C16H20CoMo6N6O22 [#2]
functional: r2SCAN+rVV10
nearest neighbours (Mo–O): 1.70 Å
nearest neighbours (Co–O): 1.99 Å

K2CaUTe4 [#10]
functional: r2SCAN+rVV10
nearest neighbours (U–Te): 3.03 Å
nearest neighbours (Ca–Te): 3.17 Å
nearest neighbours (K–Te): 3.44 Å

Rb2K3RuO6 [#12]
functional: DFT-r2SCAN
nearest neighbours (Ru–O): 1.87 Å
nearest neighbours (K–O): 2.58 Å
nearest neighbours (Rb–O): 2.77 Å

C6H12N2O8S3Zn [#4]
functional: r2SCAN+rVV10
nearest neighbours (H–O): 0.97 Å
nearest neighbours (H–C): 1.09 Å
nearest neighbours (C–O): 1.24 Å
nearest neighbours (N–C): 1.31 Å
nearest neighbours (C–S): 1.73 Å
nearest neighbours (Zn–O): 2.02 Å